Simulation summary

Compound  Symmetry  Method  Heat of formation [eV per atom]
tetragonal Li2EuGeS4  No. 121  HSEsol  -1.39